Simulation summary

According to r2SCAN+rVV10, Na2CrO4 (space group Cmcm) has an enthalpy of formation of -2.09 eV atom⁻¹. When it is measured, the formation enthalpy is -319.8 kcal/mol, or -1.981 eV/atom (298 K). At the r2SCAN+rVV10 level, ZrCI (space group C2/m) shows an enthalpy of formation of -0.82 eV atom⁻¹. According to r2SCAN, ZrNI (space group P-3m1) has an enthalpy of formation of -1.61 eV atom⁻¹. At the r2SCAN level, K5AuO2I2 (space group I4/mmm) shows an enthalpy of formation of -1.35 eV atom⁻¹. According to r2SCAN, Rb2Zn2W3O12 (space group R3) has an enthalpy of formation of -2.18 eV atom⁻¹. At the r2SCAN level, Li3La3Tl2In (space group P-6) shows an enthalpy of formation of -0.42 eV atom⁻¹. According to r2SCAN, Ca3MgRh6B2 (space group R-3m) has an enthalpy of formation of -0.55 eV atom⁻¹. According to r2SCAN, CaCu3S4 (space group P-3m1) has an enthalpy of formation of -0.66 eV atom⁻¹.